the reactant complex of the gas-phase protolysis Ir(cod)Cp + HI → Ir(cod)I + CpH, singlet; cod: 1,5-cyclooctadiene by r2SCAN-D4//ωB97X-D3(BJ) (remark: not checked against measurements) → enthalpy at 298 K relative to the separated reactants -29.7 kJ/mol